First-principles data

compound	space group	system	method	remark	result
WIr2Ga	P4/mmm	(110) surface, 4.0 Å film	hybrid DFT (HSE06)	-	calculated band gap 0.00 eV
USb2O6	C2/m	neutral oxygen vacancy (next to 1 U), 36-atom supercell, elemental reference states	MACE-MPA-0+D3(BJ) (machine-learned potential)	-	formation energy 3.48 eV
HfTi2SnS8	P3m1	-	HISS	-	calculated widest gap near the Fermi level 1.493 eV; calculated gap between filled and empty levels 1.493 eV
SrPbSSe	R3m	-	OFR2	-	calculated band gap 1.78 eV
Ca3Zn	Cmcm	neutral Ca vacancy (6-fold site), 24-atom cell, Ca-rich	hybrid DFT (HSE06)	doubtful: it includes the strain energy of another functional's geometry	formation energy 1.29 eV
Ca3MgHg4As4	P1	-	MACE-MPA-0 (machine-learned potential)	doubtful: the cell and its end members may not have kept one structure	energy of mixing from CaHgAs and MgHgAs in the C2/m structure 36.24 meV/atom
Hf4Zr2GaSb2	Amm2	-	DFT (r2SCAN)	-	bulk modulus 125 GPa
CdHgZnSe3	P1	neutral Cd-on-Hg antisite (site 1 of 2), 24-atom cell, from the pure elements	SevenNet-0 (machine-learned potential)	-	formation energy -0.86 eV